Computed values

At the r²SCAN level, the (010) facet of AlGa4InSb6 (space group Cm, monoclinic) (slab thickness = 19.6 Å) shows an electron affinity of 3.83 eV.
At the optPBE-vdW level, AuBaLuTe3 (space group Cmcm, orthorhombic) shows a heat of formation of -1.22 eV/atom.
At the rVV10 level, SbSe3Si (space group R-3, rhombohedral) shows a bulk modulus K of 31 GPa.
At the r²SCAN level, neutral Cd_Mg in Cd2Mg2S3Se (space group Cmmm, orthorhombic) (32-atom host supercell) shows a mean outward displacement of first-shell atoms from the defect site of 0.056 angstrom and a maximum displacement of a host atom from its unrelaxed position of 0.064 angstrom.
At the LDA+SOC level, the (0001) facet of hexagonal close-packed Sn (slab thickness = 5.3 Å) shows a density of states within about 0.2 eV of the Fermi energy of 0.423 states/eV per atom.
At the MGGAC level, the (100) facet of Rh2ScSi2 (space group I4/mmm, tetragonal) (slab thickness = 5.9 Å) shows a density of states within about 0.2 eV of the Fermi energy of 0.463 states/eV per atom.
According to MACE-MPA-0 (machine-learned potential), Bi_Sn in Au4In2SbSn (space group I4/mmm, tetragonal) (1 in every 4 substituted) has a substitution energy of 0.25 eV.
At the r²SCAN level, W substituting for Mn (next to 3 Hf, 6 Mn and 3 Ti) in HfTi2Mn8Zn (space group P3m1) (4.17% W) shows a density of states within about 0.4 eV of the Fermi energy of 1.035 states/eV per atom.
According to HSE, the (010) facet of N3ScW (space group P21/m, monoclinic) (slab thickness = 5.2 Å) has an electron affinity of 2.66 eV.
According to r²SCAN, the (11-20) surface of delafossite ScAgO2 (space group R-3m) (4.8 Å film) has a computed smallest valence-to-conduction band gap at the same k-point of 2.759 eV.
At the GGA-PBEsol level, Hg_Al in AlN2Sc (space group Pmc21, orthorhombic) (1 in every 8 substituted) shows a cell length a of 3.480 angstrom, a unit-cell parameter b of 6.161 angstrom, a length of lattice vector c of 4.429 angstrom, an average distance from the dopant site to its 4 nearest neighbors of 2.280 angstrom and a change in cell volume per atom of 2.183 %.
According to HSE, Zr_Y in CuPt3Y2 (space group P63/mmc, hexagonal) (1 in every 12 substituted) has a density of states within about 0.4 eV of the Fermi energy of 0.333 states/eV per atom.
At the r²SCAN level, neutral He_i in AlCa5Ga2 (space group Fmmm, orthorhombic) (32-atom supercell, elemental reference states) shows a defect formation enthalpy ΔH_f of 0.53 eV.
According to N12, the (11-20) surface of PdAuCuSn2 (space group P3m1) (4.4 Å film) has a work function φ of 3.76 eV.
At the PBEsol+D3(BJ) level, the (11-20) facet of Br6PbRbTl (space group P312, trigonal) (slab thickness = 3.8 Å) shows an electron affinity of 4.45 eV.
At the HSE level, the (100) facet of AuBaGa2Mg (space group Imm2, orthorhombic) (slab thickness = 6.7 Å) shows a work function φ of 3.09 eV.